DFT results

Ag₂Cu₃Pt [Pmmm, orthorhombic], Li on the Ag site, 1 in 12 by HSE06 hybrid DFT -> substitution energy E_sub -0.91 eV